Calculated properties

When Al2NiS4 [C2/m, #12] is calculated with HISS, the largest on-site spin moment is 1.617 μB.

We ran HSE on TaLaN2O [Fmmm, #69] (-1.5% isotropic strain within the (001) plane) and found that its first-shell Ta bond distance (max.) is 2.079 angstrom and its relative change in the (001) interplanar spacing is 0.889 %.